Computed values

HSE06 predicts that a lithium–sodium defect pair (LiMg–NaMg) in MgO (charge 0, spin 1, about C2v symmetry, nucleus: O with 6 Mg at 2.10 to 2.17 Å, 2.73 Å from the atom with the most spin, mean of 2 alike) (remark: HSE06, which gave the structure, may spread the hole too far) has a ¹⁷O isotropic hyperfine coupling constant of -7.31 MHz, a uniaxial hyperfine constant b of the oxygen-17 nucleus (A∥ = a + 2b) of -10.8 MHz, a ¹⁷O NQCC of -2.57 MHz, an EFG asymmetry (V_xx − V_yy)/V_zz of 0.19, an integrated spin magnetization in the atom's Voronoi volume of 0.128 electrons and a s-orbital spin population in the atom's PAW sphere of 0.003 electrons.

PBEsol on HSE06 geometries predicts that a calcium–vacancy defect pair (CaZr–VO) in monoclinic O2Zr (P21/c) (charge -1, spin 1/2, on the O site with 3 Zr at a mean 2.09 Å, about C1 symmetry, nucleus: O with 2 Zr at 1.99 to 2.03 Å and 1 Ca at 2.29 Å, 3.68 Å from the atom with the most spin) has a ¹⁷O isotropic hyperfine coupling constant of -6.08 MHz, a uniaxial hyperfine constant b of the oxygen-17 nucleus (A∥ = a + 2b) of -1.34 MHz, a ¹⁷O NQCC of 1.20 MHz and an integrated spin magnetization in the atom's Voronoi volume of 0.022 electrons.

PBEsol on HSE06 geometries predicts that a technetium substitutional on germanium (TcGe) in rutile GeO2 (P42/mnm) (charge +2, spin 1/2, about D2h symmetry, nucleus: O with 3 Ge at 1.87 to 1.92 Å, 4.4 Å from the atom with the most spin, mean of 8 alike) has a ¹⁷O isotropic hyperfine coupling constant of -0.58 MHz, a uniaxial hyperfine constant b of the oxygen-17 nucleus (A∥ = a + 2b) of -0.67 MHz, a ¹⁷O NQCC of 7.65 MHz and an integrated spin magnetization in the atom's Voronoi volume of 0.003 electrons.

HSE06 predicts that S on O's site next to Sn on Si's site in α-quartz SiO2 (P3221) (charge -1, spin 1/2, about C1 symmetry, nucleus: O with 1 Si at 1.59 Å and 1 Sn at 2.01 Å, 2.01 Å from the atom with the most spin) has a ¹⁷O isotropic hyperfine coupling constant of -111 MHz, a uniaxial hyperfine constant b of the oxygen-17 nucleus (A∥ = a + 2b) of -24.6 MHz, a ¹⁷O NQCC of 3.79 MHz, an EFG asymmetry (V_xx − V_yy)/V_zz of 0.79, an integrated spin magnetization in the atom's Voronoi volume of 0.153 electrons and a s-orbital spin population in the atom's PAW sphere of 0.013 electrons.

r²SCAN on HSE06 geometries gives a vacancy–hydrogen defect pair (V_O–H_i) in theta-Al2O3 (charge 0, spin 1/2, on the O site with 3 Al at a mean 1.79 Å, about Cs symmetry, nucleus: O with 4 Al at 1.80 to 1.99 Å, 1.8 Å from the atom with the most spin, mean of 2 alike) (remark: this charge is never the stable one; in a test radical the isotropic part was over 25% off the all-electron value) a ¹⁷O isotropic hyperfine coupling constant of -47.7 MHz and a uniaxial hyperfine constant b of the oxygen-17 nucleus (A∥ = a + 2b) of -5.55 MHz.

DD-PBE0 on HSE06 geometries gives a selenium substitutional on oxygen (SeO) in monoclinic HfO2 (P21/c) (charge -1, spin 1/2, on the O site with 3 Hf at a mean 2.08 Å, about C1 symmetry, nucleus: O with 3 Hf at 2.03 to 2.18 Å, 2.18 Å from the atom with the most spin) a ¹⁷O isotropic hyperfine coupling constant of -3.09 MHz, a uniaxial hyperfine constant b of the oxygen-17 nucleus (A∥ = a + 2b) of -2.33 MHz, a ¹⁷O NQCC of 1.76 MHz and an integrated spin magnetization in the atom's Voronoi volume of 0.051 electrons.

r²SCAN on HSE06 geometries predicts that a tungsten–oxygen defect pair (W_Hf–O_i) in ordered Hf0.5Zr0.5O2 (Pc) (polar orthorhombic phase, Hf and Zr in alternate (001) planes, charge -1, spin 1/2, about C1 symmetry, nucleus: O with 1 W at 1.99 Å, 1 Hf at 2.11 Å and 1 Zr at 2.16 Å, part of the defect, 1.99 Å from the atom with the most spin) (remark: in a test radical the isotropic part was over 25% off the all-electron value) has a ¹⁷O isotropic hyperfine coupling constant of -9.75 MHz and a uniaxial hyperfine constant b of the oxygen-17 nucleus (A∥ = a + 2b) of -7.82 MHz.